DFT results

## the product complex of the gas-phase ligand exchange Cu(acac)2 + SiH2Cl2 → Cu(acac)Cl + SiH2ClOC(CH3)(CHC(CH3)(O)), doublet; acac: acetylacetonate
r²SCAN-D4//ωB97X-D3(BJ) results
remark: not checked against measurements
enthalpy at 298 K relative to the separated reactants: -24.3 kJ/mol

## the product complex of the gas-phase ligand exchange MoOF4 + Al(CH3)3 → MoO(CH3)F3 + Al(CH3)2F, singlet
PBE0-D3(BJ)//ωB97X-D3(BJ) (ωB97X-V for some structures) results
remark: not checked against measurements
enthalpy at 298 K relative to the separated reactants: -176.1 kJ/mol

## pre-reaction complex of the gas-phase reaction Al(CH3)3 + Si(O)(OSiH3)2 → Al(OSi(CH3)(OSiH3)2)(CH3)2, singlet; second reactant: a molecular model of a silanone, which is an Si=O; surface modeled: silica
PBE0-D3(BJ)//ωB97X-D3(BJ) results
remark: not checked against measurements
enthalpy at 298 K relative to the separated reactants: -31.1 kJ/mol

## pre-reactive complex for the protonolysis reaction RhCl3 + CH3OH → Rh(CH3O)Cl2 + HCl in the gas phase, multiplicity = 1
r²SCAN-D4//ωB97X-D3(BJ) results
remark: not checked against measurements; a ground state's spin is unsure
enthalpy at 298 K relative to the separated reactants: -102.2 kJ/mol

## product complex of the gas-phase abstraction Pt(acac)2 + OH → Pt(CH3C(O)CHC(CH2)O)(acac) + H2O, doublet; acac: acetylacetonate
PBE0-D3(BJ)//ωB97X-D3(BJ) results
remark: not checked against measurements
enthalpy at 298 K relative to the separated reactants: -125.9 kJ/mol

## reactant complex of the gas-phase oxidative addition RhCp(CO) + CH3CH2I → Rh(C2H5)CpI(CO), multiplicity = 1
PW6B95-D3(BJ)//ωB97X-D3(BJ) results
remark: not checked against measurements
enthalpy at 298 K relative to the separated reactants: -119.5 kJ/mol

## product-side complex on the gas-phase ligand-exchange pathway from In(CH3)3 + SiCl4 to In(CH3)2Cl + SiCl3CH3, multiplicity = 1
r²SCAN-D4//ωB97X-D3(BJ) results
remark: not checked against measurements
enthalpy at 298 K relative to the separated reactants: -124.0 kJ/mol

## pre-reactive complex of the abstraction CrO2Cl2 + H → CrO2Cl + HCl in the gas phase, calculated as a doublet
r²SCAN-D4//ωB97X-D3(BJ) results
remark: not checked against measurements
enthalpy at 298 K relative to the separated reactants: -1.0 kJ/mol

## product complex of the gas-phase silylation NiCp2 + SiH4 → Ni(SiH3)Cp + CpH, spin triplet
PW6B95-D3(BJ)//ωB97X-D3(BJ) results
remark: not checked against measurements
enthalpy at 298 K relative to the separated reactants: 114.4 kJ/mol

## the reactant complex of the gas-phase reaction HF + cyclo[NHSiH2NHSiH2] → NH2SiH2NHSiH2F, singlet; second reactant: a molecular model of a silazane ring of two Si; surface modeled: silicon nitride
PBE0-D3(BJ)//ωB97X-D3(BJ) results
remark: not checked against measurements; a structure keeps a stray imaginary mode
enthalpy at 298 K relative to the separated reactants: -36.0 kJ/mol

## product-side complex on the gas-phase ligand-exchange pathway from AlF3 + AlH(CH3)2 to AlHF2 + Al(CH3)2F, multiplicity = 1
ωB97M-V//ωB97X-D3(BJ) results
remark: not checked against measurements
enthalpy at 298 K relative to the separated reactants: -221.5 kJ/mol

## the product complex of the gas-phase ligand exchange MoF5 + BH3 → MoHF4 + BH2F, doublet
PW6B95-D3(BJ)//ωB97X-D3(BJ) results
remark: not checked against measurements
enthalpy at 298 K relative to the separated reactants: -92.2 kJ/mol

## product-side complex on the gas-phase ligand-exchange pathway from RuF5 + AlH3 to RuHF4 + AlH2F, 2S + 1 = 4
ωB97M-V//ωB97X-D3(BJ) (ωB97X-V for some structures) results
remark: not checked against measurements; a structure keeps a stray imaginary mode
enthalpy at 298 K relative to the separated reactants: -456.8 kJ/mol

## product-side complex on the gas-phase ligand-exchange pathway from PtF6 + AlH3 to PtHF5 + AlH2F, spin triplet
r²SCAN-D4//ωB97X-D3(BJ) results
remark: not checked against measurements; strong spin-orbit coupling is left out
enthalpy at 298 K relative to the separated reactants: -627.5 kJ/mol

## reactant complex of the gas-phase reaction HfCpCl3 + SiH3OH → Hf(OSiH3)CpCl2 + HCl, singlet; second reactant: a molecular model of a lone silanol, in its smallest model; surface modeled: silica
PW6B95-D3(BJ)//ωB97X-D3(BJ) results
remark: not checked against measurements
enthalpy at 298 K relative to the separated reactants: -46.4 kJ/mol

## product complex of the gas-phase reaction CoCp2 + Si(NH2)4 → Co(NHSi(NH2)3)Cp + CpH, doublet; second reactant: a molecular model of an amino group; surface modeled: silicon nitride
PW6B95-D3(BJ)//ωB97X-D3(BJ) results
remark: not checked against measurements
enthalpy at 298 K relative to the separated reactants: 62.3 kJ/mol

## reactant complex of the gas-phase oxidative addition MoCp(CO)(NO) + H2O → MoHCp(OH)(CO)(NO), multiplicity = 1
PW6B95-D3(BJ)//ωB97X-D3(BJ) (ωB97X-V for some structures) results
remark: not checked against measurements
enthalpy at 298 K relative to the separated reactants: -88.4 kJ/mol

## product complex of the gas-phase protolysis Ru(EtCp)(dmpd) + HCl → Ru(EtCp)Cl + Hdmpd, singlet; Hdmpd: 2,4-dimethyl-1,3-pentadiene, dmpd: 2,4-dimethylpentadienyl
r²SCAN-D4//ωB97X-D3(BJ) results
remark: not checked against measurements
enthalpy at 298 K relative to the separated reactants: -69.7 kJ/mol

## reactant complex (RC) for the ligand-exchange reaction MoF6 + AlCl3 → MoClF5 + AlCl2F in the gas phase, multiplicity = 1
ωB97M-V//ωB97X-D3(BJ) results
remark: not checked against measurements
enthalpy at 298 K relative to the separated reactants: -42.4 kJ/mol

## reactant complex of the gas-phase protolysis SiH3N(CH3)2 + HCOOH → SiH2(N(CH3)2)(OCHO) + H2, multiplicity = 1
ωB97M-V//ωB97X-D3(BJ) results
remark: not checked against measurements
enthalpy at 298 K relative to the separated reactants: -36.6 kJ/mol

## the product complex of the gas-phase abstraction TiBr4 + SiH3 → TiBr3 + SiH3Br, doublet
PBE0-D3(BJ)//ωB97X-D3(BJ) results
remark: not checked against measurements
enthalpy at 298 K relative to the separated reactants: -126.7 kJ/mol

## reactant-complex minimum on the gas-phase potential energy surface for SiCl3(CH2CH2CH3) + Si(OCH3)(OSiH3)3 → SiCl2(OCH3)(CH2CH2CH3) + SiCl(OSiH3)3, singlet; second reactant: a molecular model of a methoxy group; surface modeled: silica
PW6B95-D3(BJ)//ωB97X-D3(BJ) results
remark: not checked against measurements
enthalpy at 298 K relative to the separated reactants: -32.2 kJ/mol

## reactant complex of the gas-phase oxidative addition Ru(PhEt) + HI → RuH(PhEt)I, triplet; PhEt: ethylbenzene
PBE0-D3(BJ)//ωB97X-D3(BJ) (ωB97X-V for some structures) results
remark: not checked against measurements
enthalpy at 298 K relative to the separated reactants: -81.3 kJ/mol

## the product complex of the gas-phase silylation TaI5 + Si2H6 → Ta(SiH3)I4 + SiH3I, singlet
PW6B95-D3(BJ)//ωB97X-D3(BJ) results
remark: not checked against measurements
enthalpy at 298 K relative to the separated reactants: 3.1 kJ/mol

## reactant complex of the gas-phase ligand exchange Ni(CH2CHCH2)Cp + AlCl3 → NiCpCl + Al(CH2CHCH2)Cl2, multiplicity = 1
ωB97M-V//ωB97X-D3(BJ) results
remark: not checked against measurements; spin-contaminated
enthalpy at 298 K relative to the separated reactants: -66.1 kJ/mol

## the reactant complex of the gas-phase reaction MoCl5 + cyclo[OSiH2OSiH2OSiH2] → Mo(OSiH2OSiH2OSiH2Cl)Cl4, doublet; second reactant: a molecular model of a siloxane ring of three Si; surface modeled: silica
r²SCAN-D4//ωB97X-D3(BJ) results
remark: not checked against measurements
enthalpy at 298 K relative to the separated reactants: -35.3 kJ/mol

## product complex of the gas-phase reaction Ru(C2H5)Cp(CO)2 + Si(NH2)4 → Ru(NHSi(NH2)3)(C2H5)(CO)2 + CpH, singlet; second reactant: a molecular model of an amino group; surface modeled: silicon nitride
PW6B95-D3(BJ)//ωB97X-D3(BJ) results
remark: not checked against measurements
enthalpy at 298 K relative to the separated reactants: 73.2 kJ/mol

## the product complex of the gas-phase reaction CH3CH2SH + Si(O)(OSiH3)3 → CH2CH2SH + Si(OH)(OSiH3)3, doublet; second reactant: a molecular model of a non-bridging oxygen, which is an Si-O radical; surface modeled: silica
r²SCAN-D4//ωB97X-D3(BJ) results
remark: not checked against measurements
enthalpy at 298 K relative to the separated reactants: -120.3 kJ/mol

## exit-channel complex of the protolysis Pt(CH2CHCH2)2(g) + HCl(g) → Pt(CH2CHCH2)Cl(g) + CH3CHCH2(g), multiplicity = 1
r²SCAN-D4//ωB97X-D3(BJ) results
remark: not checked against measurements
enthalpy at 298 K relative to the separated reactants: -119.7 kJ/mol

## reactant complex of the gas-phase oxidative addition Rh(EtCp) + HCl → RhH(EtCp)Cl, spin triplet
PBE0-D3(BJ)//ωB97X-D3(BJ) results
remark: not checked against measurements
enthalpy at 298 K relative to the separated reactants: -53.5 kJ/mol

## complex between the products SiCl3(CH2CH2CH2) and Si(OH)(OSiH3)3 of the gas-phase reaction of SiCl3(CH2CH2CH3) with Si(O)(OSiH3)3, doublet; second reactant: a molecular model of a non-bridging oxygen, which is an Si-O radical; surface modeled: silica
r²SCAN-D4//ωB97X-D3(BJ) results
remark: not checked against measurements
enthalpy at 298 K relative to the separated reactants: -114.9 kJ/mol

## an intermediate of the gas-phase ligand exchange Ga(CH3)3 + BH3 → GaH(CH3)2 + BH2CH3, singlet, with both the old and the new bonds
PBE0-D3(BJ)//ωB97X-D3(BJ) results
remark: not checked against measurements
enthalpy at 298 K relative to the separated reactants: -127.2 kJ/mol